Computed values

formula & space group & system & theory & cell volume per atom [A^3/atom] \\
\hline
tetragonal CuTaGeSi & No. 129 & - & PBEsol & 14.3 \\
monoclinic ordered In₂S₂.₅Te₀.₅ & No. 12 & - & mBEEF & 24.9 \\
tetragonal Sn₂NiCu₅ & No. 139 & - & PET-OMat-S (machine-learned potential) & 14.2 \\
RbCa2O6At & R-3 & - & LDA & 16.0 \\
triclinic ordered In₀.₅Al₀.₂₅Ga₀.₂₅Se & No. 1 & - & SevenNet-0 (machine-learned potential) & 29.0 \\
cubic AgRu & No. 221 & - & mBEEF & 15.1 \\
orthorhombic ordered HfSi₀.₇₅Ge₀.₂₅ & No. 25 & - & HSE06 & 20.2 \\
Cd2Zn2S3Se & Cmm2 & +1.2% uniaxial strain along [010] & WC & 22.7 \\
tetragonal Ga₃CuAs₂Se₂ & No. 115 & - & PET-OMAD-S (machine-learned potential) & 22.1 \\
rhombohedral TiSiC₂ & No. 160 & at 3 GPa & PET-OMat-S (machine-learned potential) & 11.7 \\
rhombohedral ordered Sc₀.₂₅In₀.₅Al₀.₂₅N & No. 166 & - & vdW-DF-cx & 11.4 \\
orthorhombic NiSrGe₃ & No. 42 & - & r2SCAN & 19.0 \\